Simulation summary

Formula & Symmetry & System & Theory & Remark & Result \\
\hline
nickel indium telluride (Ni$_5$InTe) & P4/mmm & Se atom occupying a Te lattice site, substitution level 1/4 & HSE12s & - & N(E) within ~0.4 eV of E$_F$ 0.343 states/eV per atom \\
hafnium titanium carbide (HfTi$_2$C) & Cmmm & - & DFT-r2SCAN & - & N(E) within ~0.4 eV of E$_F$ 0.761 states/eV per atom \\
CuAuSn intermetallic & F$\bar{4}$3m & neutral antisite Au on the Cu sublattice, 24-site supercell & mBEEF & - & N(E) within ~0.4 eV of E$_F$ 0.335 states/eV per atom \\
Sr3NbTi2O9 & P-3m1 & - & OFR2 & - & N(E) within ~0.4 eV of E$_F$ 0.189 states/eV per atom \\
Zr$_5$Sb$_3$P & P6$_3$/mcm & neutral N at an interstitial site, 36-site supercell & DFT-HSE06 & - & N(E) within ~0.4 eV of E$_F$ 0.433 states/eV per atom \\
nickel indium tin selenide (Ni$_3$InSnSe$_2$) & R$\bar{3}$m & P atom occupying a Se lattice site, substitution level 1/8 & optPBE-vdW & - & N(E) within ~0.4 eV of E$_F$ 0.564 states/eV per atom \\
ordered Hf$_{0.75}$Ti$_{0.25}$Bi & Pmmn & neutral vacancy on the Hf sublattice (next to 5 Bi, 3 Hf and 1 Ti), 32-site supercell & optB88-vdW & - & N(E) within ~0.4 eV of E$_F$ 0.807 states/eV per atom \\
Ta8Nb2C5 & P-1 & neutral Ta-on-Nb antisite, 30-atom cell & DFT-HSE06 & - & N(E) within ~0.4 eV of E$_F$ 0.218 states/eV per atom \\
hafnium vanadium gallium nitride (HfV$_3$Ga$_2$N$_2$) & P3m1 & - & DFT (LDA) & - & N(E) within ~0.4 eV of E$_F$ 0.691 states/eV per atom \\
YZrSb & I4/mmm & - & DFT-HSE06 & - & N(E) within ~0.4 eV of E$_F$ 0.800 states/eV per atom \\
palladium tantalum telluride (PdTa$_2$Te$_6$) & C2/m & neutral vacancy on the Te sublattice (site 1 of 3), 27-site supercell & HSE12s & - & N(E) within ~0.4 eV of E$_F$ 0.326 states/eV per atom \\
Nb$_5$B$_2$P & Fmmm & As atom occupying a P lattice site, substitution level 1/4 & DFT-PBEsol & - & N(E) within ~0.4 eV of E$_F$ 0.301 states/eV per atom \\
titanium nitride (Ti$_4$N$_3$) & R$\bar{3}$m & - & DFT-PBEsol & doubtful: the average over energy may be far from the value at the Fermi level itself, and can even change the other way & N(E) within ~0.4 eV of E$_F$ 0.475 states/eV per atom \\
B2 uranium arsenide & - & Si atom occupying an As lattice site, substitution level 1/16 & DFT-PBEsol & - & N(E) within ~0.4 eV of E$_F$ 2.218 states/eV per atom; degree of spin polarisation around E$_F$ 75.64 %; M$_{tot}$ per cell 41.83 μB; highest spin magnetic moment among all atomic sites 2.156 μB \\
Au$_4$CuInSn$_6$ intermetallic & R3 & - & MS1 & - & N(E) within ~0.4 eV of E$_F$ 0.380 states/eV per atom \\
Al$_5$Ga$_3$P$_4$As$_4$ & P1 & - & DFT-r2SCAN & - & N(E) within ~0.4 eV of E$_F$ 0.262 states/eV per atom \\